Calculated properties

We ran r2SCAN on the Nb_{Ti} defect in tetragonal SrTiO3 (I4/mcm) (charge +1, atom: Sr with 12 O at 2.65 to 2.88 Å, 3.4 Å from the defect) and found that its Bader charge of Sr (ground state) is 1.63 e and its change in the Bader charge of Sr (from the perfect crystal) is 0.00 e.

We ran HSE06 on r2SCAN geometries on an O atom (neighbours Ga at 1.86 Å (which has 4 O), Zn at 1.93 Å (4 O), Ga at 1.96 Å (5 O); 3.63 Å from the defect) at an O vacancy holding one H (charge -1; as H on metal; the missing O was bonded to 2 Ga and 1 Zn; nearest metals Ga at 1.2 Å, Ga at 1.7 Å, Zn at 2.7 Å, Ga at 3.5 Å and Zn at 3.6 Å) in amorphous Ga-Zn oxide (Ga:Zn = 1:1) (remark: such values missed their lab check; a learned potential made the glass; metals trap two of the electrons) and found that its quadrupole coupling C_Q of ¹⁷O is 6.03 MHz and its field-gradient asymmetry η is 0.35.

We ran r2SCAN on HSE06 geometries on a nearest-neighbor O_{i}–Ge_{Ga} pair in beta-Ga2O3 (C2/m) (charge 0, spin 1/2, on the Ga site with 4 O at a mean 1.84 Å, about C1 symmetry, nucleus: O with 3 Ga at 1.86 to 1.95 Å and 1 O at 2.00 Å, 2.0 Å from the atom with the most spin) (remark: this charge is never the stable one; in a test radical the isotropic part was over 25% off the all-electron value) and found that its isotropic ¹⁷O hyperfine coupling a is -93.3 MHz and its axial ¹⁷O hyperfine coupling b (A∥ = a + 2b) is -56.9 MHz.

We ran r2SCAN ΔSCF on r2SCAN+rVV10 geometries on a C atom (bonded to 3 H and C; C-C 1.49 Å) of intact adsorbed acetylacetone (enol) on clean diamond(100) in the symmetric-dimer (2×1) structure (adsorbate coverage of 0.99 per nm²) (remark: not checked against measurements; at best metastable, as a reacted form is lower) and found that its core-level C 1s binding-energy shift (relative to C bonded to 3 H and C in gaseous Hacac, 1.49 Å from its heavy neighbour) is -0.83 eV, its initial-state part of the C 1s shift (relative to C bonded to 3 H and C in gaseous Hacac, 1.49 Å from its heavy neighbour) is 0.55 eV and its final-state (screening) part of the C 1s shift (relative to C bonded to 3 H and C in gaseous Hacac, 1.49 Å from its heavy neighbour) is -1.38 eV.

We ran harmonic transition-state theory on rev-vdW-DF2 on the reaction [CH3][N]1[SiH2]2[N]([CH3])[C]12[CH3]* → cyclo[C(CH3)(NCH3)N(CH3)SiH2]* on Ni/Si-terminated NiSi(010) (axes b < a < c) (remark: this method missed its lab check on barriers; a bond is so stretched that an adsorbate may be little more than its pieces; further bonds break past the saddle) and found that its log10 of the forward rate constant in s⁻¹ (200 °C) is 7.3, its log10 of the forward rate constant in s⁻¹ (300 °C) is 8.4 and its log10 of the forward rate constant in s⁻¹ (400 °C) is 9.2.

When the band of the antisymmetric Si-Cl stretch of Cl bonded to Si (3 modes per cell) at the reacting site after the step O-SiMe3* + Si2Cl6 → O-Si(SiCl3)Cl2* + SiMe3Cl (earlier: SiMe3(NMe2) binds at O-H and loses NMe2 as HNMe2; SiCl3 = trichlorosilyl) on α-cristobalite SiO2(101) with 4.9 single silanols per nm² (1.6 nm² cell) is calculated with r2SCAN+rVV10 (remark: not checked against measurements; the product may have lower forms), the infrared intensity (per cell, field normal to the surface) is 83 km/mol.

When vacancy-mediated Ni diffusion in HfB2 (P6/mmm) (substitutional on the Hf site, paired with a Hf vacancy, chemical potentials limited by the elemental phases or spontaneous vacancy formation, competing compounds neglected) is calculated with RPBE on r2SCAN geometries (remark: the same calculation in r2SCAN missed its lab check; may not be converged with the cell's size; a lower path may be missing; diffusion in real samples may be far faster), the activation energy of diffusion with equilibrium vacancies (Hf-rich) is 8.72 eV and the activation energy of diffusion with equilibrium vacancies (B-rich) is 5.78 eV.

When Ge on Mg's site in MgO (Fm-3m) (net spin 0 μB at charge +2 and 1 μB at charge +1) is calculated with r2SCAN (remark: one charge is never the lowest (negative U)), the mass-weighted displacement ΔQ between the charge states (+2/+1) is 1.70 amu^½ Å and the largest displacement of an atom between the charge states (+2/+1) is 0.16 Å.

When SiHI2 adsorbed on Ru/Si-terminated CsCl-type RuSi(110) precovered with 16.5 Ru per nm² (0.97 nm² cell) is calculated with r2SCAN+rVV10//rev-vdW-DF2 (remark: the same calculation in rev-vdW-DF2 missed its lab check on clean surfaces; the program warned about an electronic state; an adsorbed state may be short-lived), the formation energy (against HI(g), SiH4(g) and H2(g)) is -3.65 eV and the change in adsorption energy from the clean surface (positive if weaker) is -0.01 eV.

We ran r2SCAN+rVV10//rev-vdW-DF2 on the reaction Mo(CH2CHCH2)Cp(CO)2* → Mo(CH2CHCH2)Cp(CO)* + CO* on Mo(321) (remark: the same calculation in rev-vdW-DF2 missed its lab check; an adsorbate's ring lies on the surface, and has nearly left its metal) and found that its activation barrier from the adsorbed reactant is 0.50 eV.

We ran HSE06 on the Au_{i} defect in ordered AlSb0.75As0.25 (P-43m) (alloy with ordered site occupancies) and found that its distance from the Au atom to its nearest neighbour, Al (charge +1) is 2.63 Å.

We ran PBEsol on r2SCAN geometries on Si migration by the vacancy mechanism in TaN (P-62m) (on Ta's site, paired with a vacancy of Ta, rich limits set by the pure elements or spontaneous vacancies, ignoring other compounds) (remark: the same calculation in r2SCAN missed its lab check; may not be converged with the cell's size; diffusion in real samples may be far faster) and found that its activation energy of diffusion with equilibrium vacancies (Ta-rich) is 6.79 eV and its activation energy of diffusion with equilibrium vacancies (N-rich) is 4.10 eV.

We ran PBEsol on r2SCAN+rVV10 geometries on a shorted capacitor of polar (Pca21) HfO2 (001) between Ti-ended TiN(111) electrodes (8 cation planes thick, rock-salt TiN strained to fit the film, abrupt single-domain model, polarization counted from cubic fluorite, with 1/2 O removed and 1/2 F added for each outermost cation at its top interface, polarized toward the top interface) (remark: not checked against measurements; includes any change in the interface's reconstruction) and found that its energy change from the stoichiometric interface (relative to O2 and F2 at 0 K, uncorrected) is 0.60 eV per O replaced.

We ran DD-RSH-CAM on the Sc_{Ge} defect in ordered GeSe0.25S0.75 (P-1) (chemically ordered alloy, 2i site, 3 S neighbors, mean bond length 2.44 Å) (remark: a further charge may be stable; this method missed its lab check) and found that its highest stable charge is 1 e and its lowest stable charge is 0.00 e.

We ran harmonic transition-state theory on rev-vdW-DF2 on the reaction Cu(hfac)(cod)* → Cu(hfac)* + cod* on Al-terminated θ-CuAl2(001) precovered with 21.9 Cu per nm² (1.83 nm² cell, cod: 1,5-cyclooctadiene, hfac: hexafluoroacetylacetonate) (remark: this method missed its lab check on clean surfaces' barriers; the surface itself rearranges; the layer rearranges into a lower form than its reference; an adsorbed state may be short-lived; it may split as it lands; the barrier may be far too high, as the path may not begin at the reactant's lowest pose; counts from the reactant's rearranged layer; the top may be too high, as its layer is in a higher form than the reactant's; the layer is metastable; only an estimate, as no saddle converged; may be too fast, as any rise to the separated fragments isn't counted) and found that its log10 of the forward rate constant in s⁻¹ (200 °C) is 7.9, its log10 of the forward rate constant in s⁻¹ (300 °C) is 8.7 and its log10 of the forward rate constant in s⁻¹ (400 °C) is 9.2.

We ran HSE06 on Al on Ge's site in free-standing monolayer GeSe (puckered) (remark: such sites, shapes and spins missed their lab check) and found that its net spin moment (charge +1) is 0.0 μB, its distance from the Al atom to its nearest neighbour, Se (charge +1) is 2.39 Å, its Bader charge of the Al atom (charge +1) is 2.19 e, its net spin moment (charge 0) is 1 μB, its distance from the Al atom to its nearest neighbour, Se (charge 0) is 2.36 Å and its Bader charge of the Al atom (charge 0) is 2.19 e.

When a Si atom (bonded to 3 N at 1.70 to 1.77 Å and 1 Se at 2.30 Å; bonded to the added Se; 2.1 Å into the amorphous Si3N4 from the interface at the metal face (0001) of Al0.25Ga0.75N) at an N dangling bond (backed by two Si and one Al) with Se in place of the N (charge +2; 1.4 Å into the amorphous Si3N4 from the interface at the metal face (0001) of Al0.25Ga0.75N) in a stack of Si3N4 on polar-face Al0.25Ga0.75N is calculated with r2SCAN ΔSCF on HSE06 geometries (remark: atoms' shifts narrowly missed their lab check; one small model of the interface; includes a wider rearrangement of the stack; its carriers may lie in a trap of the stack's own; a bond of the stack has broken; the frozen core made Si's shifts 12% too large in test molecules), the core-level Si 2p binding-energy shift (relative to the same atom without the defect) is 0.33 eV.

We ran rev-vdW-DF2//r2SCAN+rVV10 on the reaction H2O(g) → O(surface) + H2(g) on Ge(111) with a full Cl monolayer, one per outermost Ge, plus 21.7 adsorbed O per nm² (simulation cell with a 1.25 nm² cross-section parallel to the surface) (remark: r2SCAN+rVV10 missed its lab check on metals; a rebuilt layer, which a real surface needn't reach) and found that its mean reaction energy (from zero up to this coverage) is 0.05 eV.

When a Si dangling bond (backed by two Si and one Ge, a model of the Pb1 centre) near the interface of SiO2 on Si0.5Ge0.5(001) pseudomorphic to Si (1.0 Å into the Si0.5Ge0.5 from interface 1, total charge 0, reaction: Si• + H2O → Si-OH + H) is calculated with LC-ωPBE + transition-state theory with a kT/h prefactor (remark: one path at one site in one model; the bonds that change differ from those named; the released atom ends up bonded, not free; an end point may not be fully relaxed; the products have a lower arrangement; the end differs between HSE06 and r2SCAN; not checked against measurements), the log10 of the zero-point-corrected reverse rate per second (at 125 °C) is -2.9 and the log10 of the zero-point-corrected reverse rate per second (at 400 °C) is 3.8.

When a nearest-neighbor H_{i}–O_{N} pair in beta-Si3N4 (at the N site with 3 Si neighbors (average distance 1.74 Å), spin moment 0 μB in the -2 charge state and 1 μB in the -3 charge state, with the -2 charge state in a metastable structure) is calculated with r2SCAN (remark: it has rearranged away from the named sites; one charge is never the lowest (negative U); the pair isn't bound at some charges), the mass-weighted displacement ΔQ between the charge states (-2/-3) is 2.38 amu^½ Å and the largest displacement of an atom between the charge states (-2/-3) is 0.24 Å.

When the third intermediate in the aqueous cleavage of the Si-O bond of Si(OH)3-OSi(OH)3 (a cluster model of SiO2) by water (6 further explicit waters, in pure water, associative path; at this point: adduct) is calculated with ωB97M-V/SMD//B3LYP-D4, the Si-O Wiberg bond order (bond to the leaving group) is 0.34, the intrinsic atomic orbital charge on the central Si is 1.89 e and the intrinsic atomic orbital charge on the leaving O is -0.86 e.

We ran HSE06 on Zn on Ga's site next to a vacancy of As in zinc-blende GaAs (F-43m) (charge -1, spin 1/2, about Cs symmetry, nucleus: Ga with 3 As at 2.51 to 2.64 Å and 1 Ga at 2.88 Å, 3.55 Å from the atom with the most spin, mean of 2 alike) (remark: this charge is never the stable one; the isotropic part lacks core polarization) and found that its isotropic ⁶⁹Ga hyperfine coupling a is 243 MHz and its axial ⁶⁹Ga hyperfine coupling b (A∥ = a + 2b) is 8.70 MHz.

We ran r2SCAN on interstitial N in TiB2 (P6/mmm) (another low site, N next to 2 B and 3 Ti, 1.61 Å from the nearest ideal B site) and found that its Bader charge of N is -1.92 e and its Bader volume of N is 8.4 Å³.

We ran binary-encounter-Bethe (BEB) theory on G0W0 levels//ωB97X-D3(BJ) on gaseous Sb2 (name: diantimony) (remark: not checked against measurements) and found that its total electron-impact ionization cross section at 70 eV is 10.5 Å², its total electron-impact ionization cross section at 100 eV is 9.24 Å², its total electron-impact ionization cross section at 200 eV is 6.34 Å², its total electron-impact ionization cross section at 500 eV is 3.33 Å² and its total electron-impact ionization cross section at 1000 eV is 1.93 Å².